hexagonal CuSiY (space group No. 194), r2SCAN-relaxed structure by r²SCAN+SOC + Boltzmann transport with a constant mean free path (remark: the same calculation in r2SCAN missed its lab check; the mean Hall coefficient's sign depends on the scattering that is assumed) → normal Hall coefficient at 295 K (low field along a, negative for n-type conduction) -7.24 ×10⁻¹⁰ m³/C, low-field ordinary Hall coeff. (295 K, B ∥ c, n-type negative) -5.09 ×10⁻¹⁰ m³/C, direction-averaged ordinary low-field Hall coefficient R_H at 295 K (negative for electrons) -6.52 ×10⁻¹⁰ m³/C
F2 on a β-Si3N4(0001) substrate with NH2 and NH areal densities of 6.0 and 6.0 nm⁻², respectively, coverage 0.67 per nm², reacted: split into NH2F (with NH2 from the surface, unbound) and F (on Si), 1 F-F bond opened by r²SCAN+rVV10 → change in nonlocal dispersion energy on adsorption -0.08 eV
pair of neutral Mn and Rh atoms in vacuum, lowest-lying state found, classical elastic scattering, repulsive part of the interaction, vs. relative kinetic energy by scalar-relativistic LDA (remark: not checked against measurements) → cross section for momentum transfer at an energy of 100 eV 3.62 Å², cross section for momentum transfer at an energy of 300 eV 2.37 Å², cross section for momentum transfer at an energy of 1000 eV 1.36 Å², cross section for momentum transfer at an energy of 3000 eV 0.725 Å²
amorphous form of In2O3, O atom (bonded to 4 In; 3.89 Å from the defect) at an O vacancy holding two H (charge +2; as one H on metal and a hydroxyl; the missing O was bonded to 4 In; nearest metals In at 2.1 Å, In at 2.5 Å, In at 2.8 Å, In at 2.9 Å and In at 3.5 Å) by LAK on r²SCAN geometries (remark: such values missed their lab check; a learned potential made the glass) → C_Q(¹⁷O) 3.36 MHz
gas-phase reaction InMe2(OtBu) → InMe2 + OtBu by a collision-limit estimate on PBE0-D3(BJ) (remark: not checked against measurements) → log10 k_∞ (s⁻¹), upper bound, 200 °C -15.8, log10 k_∞ (s⁻¹), upper bound, 300 °C -9.6, log10 k_∞ (s⁻¹), upper bound, 400 °C -5.3
the gas-phase dissociative ionization e⁻ + BeCl → Be⁺ + Cl + 2 e⁻ by CCSD(T)//ωB97X-D3(BJ) (remark: not checked against measurements) → minimum energy thermochemically required for the reaction at 0 K 13.14 eV
Ru substituting for Al at the coincidence interface of RuAl(110) with N-terminated TiN(111), one antisite atom per 1.64 nm², matched at 13:21 surface cells, rotated by 11.3°, TiN strained by 1.7% and -1.2% by r2SCAN meta-GGA (remark: not checked against measurements; an idealized interface, with no sites tried inside the TiN) → solute segregation energy to the energetically preferred site from a substitutional site in bulk RuAl (negative if bound) -0.12 eV
bare NiSi (010) substrate (Pnma axes, b < a, c), O atom (bonded to 2 Si of the surface) of adsorbed atomic O, adsorbate coverage of 0.89 per nm² by r²SCAN on r²SCAN+rVV10 geometries (remark: the thin slab distorts; the surface is metastable, as it has a lower form; a bond of the surface opens) → Bader charge on O in the ground state -1.59 e, atoms-in-molecules (AIM) charge on O with the core vacancy present and its charge counted -0.98 e, Bader electrons gained by the adsorbate upon core-hole creation (overestimates the charge transfer) 0.40
corundum (Al2O3), oxygen vacancy defect adjacent to hydrogen at an interstitial site, charge +1, C2 symmetry, atom: the defect's H, with 4 Al as neighbours by r2SCAN meta-GGA (remark: the H fills the vacancy) → single-atom spring constant k_max along the stiffest direction with all other atoms clamped 5.67 eV/Å², on-site force constant along the intermediate principal axis (all other atoms fixed) 4.54 eV/Å², minimum principal value of the onsite force-constant tensor Φ_ii (all other atoms clamped) 3.40 eV/Å², harmonic ZPE(H) − ZPE(D) 59 meV
bare TiN(100) surface, reaction iPrOH → C3H7O* + H* (by C-H scission, on the surface's metal atoms; iPrOH = isopropanol), 1.16 nm² supercell, gas pressure 10 Pa by transition-state theory on rev-vdW-DF2//r²SCAN+rVV10 (remark: this method missed its lab check on sticking probabilities; its electronic state is in doubt; with estimated vibrations) → Arrhenius activation energy at 250 °C, relative to the adsorbed state 1.68 eV, log10[k(250 °C)/s⁻¹] for the adsorbed precursor state reacting -3.4
amorphous gallium zinc oxide (Ga:Zn = 5:1 in atomic ratio) with interstitial oxygen, at a site where it rests at charge 0 as a peroxide ion, with O bonded to Ga at 1.82 Å, and O bonded to Zn at 1.92 Å, Ga at 1.92 Å, Fermi level at the conduction band minimum, against ½O2 by r2SCAN meta-GGA (remark: a learned potential made the glass; not checked against measurements, and a related check on crystals missed; one site in one model) → defect formation energy, q = 0 1.25 eV, defect formation energy, q = -2 -1.85 eV
In-Zn-O in the amorphous phase (In:Zn at. ratio 5:1), In atom (bonded to 6 O; to 5 O without the defect; 3.64 Å from the defect) at an O vacancy (charge +2; the missing O was bonded to 3 In and 1 Zn; nearest metals Zn at 2.5 Å, In at 2.6 Å, In at 2.7 Å, In at 2.7 Å and In at 3.0 Å) by r2SCAN meta-GGA (remark: such values missed their lab check, which had only other elements; a learned potential made the glass) → indium-115 quadrupolar coupling C_Q 144 MHz, quadrupolar asymmetry 0.70
gaseous Si(OMe)2(OEt), name: ethoxodimethoxosilicon by binary-encounter-Bethe (BEB) theory on Hartree-Fock orbitals with an ωB97M-V threshold (remark: not checked against measurements) → total ionisation cross section σ_ion for 50 eV electrons 16.0 Å², total ionisation cross section σ_ion for 70 eV electrons 17.5 Å², total ionisation cross section σ_ion for 100 eV electrons 17.5 Å², total ionisation cross section σ_ion for 200 eV electrons 14.4 Å², total ionisation cross section σ_ion for 500 eV electrons 8.65 Å², total ionisation cross section σ_ion for 1000 eV electrons 5.29 Å²
bare monoclinic HfO2(-111), etch step CH3Cl(g) → CH3 (on 1 O) + Cl (on 1 Hf) (CH3Cl breaking its C-Cl bond), 1.31 nm² cell by RPBE//r²SCAN+rVV10 (remark: not checked against measurements) → initial-state adsorption energy E_ads (negative values indicate binding) 0.10 eV, energy of reaction, separated reactants to product -0.72 eV
rutile cell of 8 TiO2 formula units with 1 Ti replaced with Al and 1 H inserted interstitially, lowest-energy config. found, (101) film strained to match MoO2, s.g. P1, ideal rutile axes, monodomain, 0 K, const. strain by r²SCAN+rVV10 with PBEsol's Born charges and ε∞ (remark: this method missed its lab check; for one orientation of the dopants; the cell is polar, so this may be a frozen ferroelectric's response; undoped rutile TiO2 comes out much too soft) → smallest principal component of the static permittivity tensor 34.7, second-largest principal static dielectric constant 68.1, largest principal static dielectric constant 112
pair of neutral Kr and Xe atoms in vacuum, unrestricted formalism, lowest electronic state obtained by scalar-relativistic r²SCAN → excess of α over β electrons at an interatomic distance of 0.3 Å 2, excess of α over β electrons at an interatomic distance of 0.35 Å 2, excess of α over β electrons at an interatomic distance of 0.4 Å 0.00, excess of α over β electrons at an interatomic distance of 0.45 Å 2, excess of α over β electrons at an interatomic distance of 0.5 Å 2, excess of α over β electrons at an interatomic distance of 0.6 Å 4